Computed values

[HSE] Mg4CdBeS6 in P2/m: formation energy = -1.21 eV per atom
[r²SCAN] AlBPSb in Pm, -2% biaxial strain in the (001) plane: energy relative to the unstrained cell = 8.445 meV/atom, mean in-plane stress, positive in tension = -3.112 GPa
[mBEEF] W2MoVTe8 in P3m1: magnetic moment = 0.08 μB per atom
[WC] FeCo3Al2 in P4/mmm, +0.5% uniaxial strain along [001]: volume = 11.4 Å³ per atom
[DFT-LDA] V2Pt3 in Immm: density of states within about 0.2 eV of the Fermi level = 0.842 states/eV per atom
[r2SCAN+rVV10] Zr2Ti2Fe2As3 in Ima2 (remark: doubtful: it includes the strain energy of another functional's geometry): formation energy = -0.69 eV per atom
[GGA-PBEsol] Nb4SO7 in R3: reflectance at 589 nm = 18.85 %, refractive index at 589 nm = 1.880, extinction coefficient at 589 nm = 0.986, refractive index at 193 nm = 2.504, extinction coefficient at 193 nm = 1.600
[HSE] Cd3Zn3Se5Te in P3m1, +1.6% biaxial strain in the (0001) plane, other dimensions held: electron effective mass = 0.12 electron masses
[HSE] PrSCl in P4/nmm: largest spin moment on one atom = 1.906 μB
[r²SCAN] Mn6CoPtNi4 in Amm2: formation energy = -0.36 eV per atom
[MS2] Sn3Pb2Si3 in P3m1: volume = 30.4 Å³ per atom
[mBEEF] SiS2 in P-3m1, on the lattice of SiSe2: computed smallest direct gap = 2.401 eV
[PET-MAD-S 1.6 (machine-learned potential)] PbZrN2 in I-42d: formation energy = -0.68 eV per atom
[PBEsol+DMFT] B2 TiPt in Pm-3m: computed band gap = 0.00 eV
[rev-vdW-DF2] Mo2STe3 in P-3m1, P3m1 order with 14% unlike pairs: volume = 23.4 Å³ per atom
[HSE] BaCa2Zn2MgCd in R3m: volume = 31.9 Å³ per atom